DFT results

At the PBEsol level, the band of the O-H stretch of OH bonded to Hf and Si (one mode per cell) at the reacting site after the step O-H* + Hf(OMe)4 → O-Hf(OMe)3* + MeOH on low-cristobalite SiO₂(101) (single-silanol coverage: 4.9 nm⁻²) (cell area 1.6 nm²) (remark: not checked against measurements; the product may have lower forms) shows an IR band intensity per simulation cell (electric field along the surface normal) of 51 km/mol.
According to rev-vdW-DF2, the band of the symmetric Ge-H stretch of GeH3 bonded to Ge (one mode per cell) at the reacting site after the step GeH4(g) + Cl* → GeH3* + HCl(g) (at a surface Ge atom next to Si) on Si(001)(2×1)-Cl (cell area 2.4 nm²) (remark: not checked against measurements; the product may have lower forms) has an IR band intensity per simulation cell (electric field along the surface normal) of 15 km/mol.
At the r2SCAN+rVV10 level, the band of the umbrella of CH3 bonded to Si (3 modes per cell) at the reacting site after the step N-H* + SiMe3Cl → N-SiMe3* + HCl on β-Si₃N₄(0001) with 6.0 NH₂/nm² and 6.0 NH/nm² (cell area 1.5 nm²) (remark: not checked against measurements; the product may have lower forms) shows an IR band intensity per simulation cell (electric field along the surface normal) of 21 km/mol.
At the r2SCAN+rVV10 level, the band of the O-H stretch of OH bonded to two Al (the higher in wavenumber of 2 such; 2 modes per cell) at the reacting site before the step O-H* + Hf(OMe)4 → O-Hf(OMe)3* + MeOH on OH-terminated α-Al₂O₃(0001) with 15.3 bridging OH nm⁻² (cell area 1.4 nm²) (remark: not checked against measurements) shows an IR band intensity per simulation cell (electric field along the surface normal) of 25 km/mol.
According to r2SCAN+rVV10, the band of the symmetric Mo-O stretch of O bonded to Mo (one mode per cell) at the reacting site after the step Ge-H* + MoO2Cl2 → Ge-MoO2Cl* + HCl on Ge(100)-(2×1), with one H on each dimer atom (1.3 nm² cell) (remark: not checked against measurements; this method's intensities are noisy on Si and Ge, and weak ones by twofold or more; the product may have lower forms) has an IR band intensity per simulation cell (electric field along the surface normal) of 61 km/mol.